DFT results

Compound & Space group & Method & Remark & Result \\
\hline
ordered In$_{0.5}$Al$_{0.5}$Cl$_{3}$ & C2 & PET-MAD-S 1.6+D3(BJ) (machine-learned potential) & - & bulk modulus K 20 GPa \\
Mg2V2I3Br5 & Cm & r2SCAN+D3(BJ)-ATM & not the ground state & calculated energy band gap 2.11 eV \\